Simulation summary

gaseous PtCl2(cod), name: dichloro(1,5-cyclooctadiene)platinum; binary-encounter-Bethe (BEB) theory on Hartree-Fock orbitals with an ωB97M-V threshold (remark: not checked against measurements); electron collisional ionisation rate coefficient in a Maxwellian plasma with kT_e = 2 eV: 8.4e-16 m³/s; electron collisional ionisation rate coefficient in a Maxwellian plasma with kT_e = 3 eV: 6.4e-15 m³/s; electron collisional ionisation rate coefficient in a Maxwellian plasma with kT_e = 5 eV: 4e-14 m³/s; electron collisional ionisation rate coefficient in a Maxwellian plasma with kT_e = 10 eV: 2e-13 m³/s
dissociative ionization of gaseous Sb(CMe3)Cl₂ by electron impact, giving neutral SbCl₂, the tert-butyl cation and 2 outgoing electrons; B2GP-PLYP-D3(BJ)//ωB97X-D3(BJ) (remark: not checked against measurements); thermochemical threshold at 0 K: 8.98 eV
Si3≡C• adatom over a second-layer C near the polar-face nitrided SiO₂/4H-SiC interface, 0.5 Å into the amorphous SiO2 from interface 1, the Si face, (0001), of 4H-SiC against nitrided SiO2, total charge -1, reaction: C-H + H in a bond of the channel → bare C + H2; HISS (remark: one path at one site in one model; the bonds that change differ from those named; a lower spin state wasn't relaxed; the same calculation in HSE06 missed its lab check); E_a (forward): 4.71 eV; backward barrier: 0.84 eV; reaction energy, ΔE: 3.87 eV
wet-etch step in which HF in water breaks the Ti-O bond of the TiO₂ cluster model Ti(OH)₃-OTi(OH)₃, 6 additional explicit H₂O, etchant at 1 mol L⁻¹, path starting with binding of the new group at the metal center; r2SCAN-D4/SMD//B3LYP-D4 (remark: this method missed its lab check; the metal has fewer neighbors than in many solids, so may react far more easily than its film; the metal may hold too few waters; ωB97M-V's barriers on metals are below measured ones; forms with a further bridge, which can be much lower, were left out); Δ‡G at 25 °C (greatest increase from the reactants or any preceding local minimum): 46.1 kJ/mol; common logarithm of the transition-state theory (TST) rate per bond per second in 1 molar etchant at 25 °C: 4.7